When a (010) slab of CrMg₂N₄Sr (Pmn2₁, No. 31) (11.2 Å slab) is calculated with MS-PBEl (remark: doubtful: it includes the strain energy of another functional's geometry), the E_surf is 1.05 J/m^2. When the (010) surface of V9Cu (Cmmm) (5.9 Å film) is calculated with MACE-MPA-0 (machine-learned potential), the E_surf is 2.30 J/m^2. We ran LDA on the (001) surface of Nb3Ru (Cmcm) (6.8 Å film) (remark: doubtful: it includes the strain energy of another functional's geometry) and found that its E_surf is 2.90 J/m^2. When a (010) slab of As₄BGa₂In (Cm, No. 8) (7.8 Å slab) is calculated with r2SCAN, the E_surf is 0.49 J/m^2. When a (110) slab of CoFe₃Pt₄ (P4/mmm, No. 123) (9.5 Å slab) is calculated with PET-OMat-S (machine-learned potential), the E_surf is 2.18 J/m^2. When a (110) slab of Mo₂Ta₃W (P4/mmm, No. 123) (9.0 Å slab) is calculated with optB88-vdW (remark: doubtful: it includes the strain energy of another functional's geometry), the E_surf is 2.99 J/m^2. We ran r2SCAN on a (100) slab of Cr₂GdSi₂ (I4/mmm, No. 139) (3.8 Å slab) (remark: doubtful) and found that its E_surf is 1.64 J/m^2. We ran PET-MAD-S 1.6 (machine-learned potential) on a (010) slab of RhTa₅ (Cmmm, No. 65) (20.3 Å slab) and found that its E_surf is 2.93 J/m^2. We ran rSCAN on the (100) surface of Hg3SeTe2 (I-4m2) (6.8 Å film) (remark: doubtful: it includes the strain energy of another functional's geometry) and found that its E_surf is 0.17 J/m^2. We ran PBEsol on a (100) slab of ordered Ga₀.₂Al₀.₈P₀.₄As₀.₆ (I-4m2, No. 119) (5.9 Å slab) and found that its E_surf is 0.91 J/m^2. When a (10-10) slab of HfN (P6₃/mmc, No. 194) (10.8 Å slab) is calculated with r2SCAN+D3(BJ) (remark: doubtful: it includes the strain energy of another functional's geometry), the E_surf is 2.60 J/m^2. We ran LDA on the (110) surface of Cs2KRhCl6 (Fm-3m) (7.4 Å film) (remark: doubtful: it includes the strain energy of another functional's geometry) and found that its E_surf is 0.23 J/m^2. We ran SevenNet-0 (machine-learned potential) on a (100) slab of MoSc₂Si₂ (P4/mbm, No. 127) (13.3 Å slab) and found that its E_surf is 1.93 J/m^2. When the (010) surface of W4Ni3 (Cm) (5.3 Å film) is calculated with SOGGA (remark: doubtful: it includes the strain energy of another functional's geometry), the E_surf is 2.96 J/m^2. We ran r2SCAN on the (11-20) surface of LuCuO2 (R-3m) (6.8 Å film) and found that its E_surf is 1.16 J/m^2. When a (11-20) slab of CaPPt (P6₃/mmc, No. 194) (8.0 Å slab) is calculated with SevenNet-l3i5 (machine-learned potential), the E_surf is 0.84 J/m^2. When a (11-20) slab of AlCCr₂ (R-3m, No. 166) (5.6 Å slab) is calculated with r2SCAN, the E_surf is 2.10 J/m^2. When the (100) surface of HfGeS (P4/nmm) (9.0 Å film) is calculated with PET-OMAD-S (machine-learned potential), the E_surf is 1.33 J/m^2. We ran LDA on a (110) slab of L21 InPd₂Zr (9.2 Å slab) (remark: doubtful: it includes the strain energy of another functional's geometry) and found that its E_surf is 1.75 J/m^2. When the (110) surface of Ti4RuPd (P4/mmm) (8.6 Å film) is calculated with vdW-DF (remark: doubtful: it includes the strain energy of another functional's geometry), the E_surf is 2.01 J/m^2. When a (100) slab of GePt₈ (I4/mmm, No. 139) (4.1 Å slab) is calculated with HSE06 (remark: doubtful: it includes the strain energy of another functional's geometry), the E_surf is 2.13 J/m^2. When a (100) slab of Ag₂Cu₃ (P4/mmm, No. 123) (6.9 Å slab) is calculated with r2SCAN, the E_surf is 1.38 J/m^2. We ran PBEsol on a (001) slab of ordered Ta₀.₂₅Nb₀.₇₅O₂ (Immm, No. 71) (3.5 Å slab) and found that its E_surf is 1.38 J/m^2. When a (010) slab of C₂TiV₂ (Immm, No. 71) (4.0 Å slab) is calculated with MACE-MPA-0 (machine-learned potential), the E_surf is 2.64 J/m^2.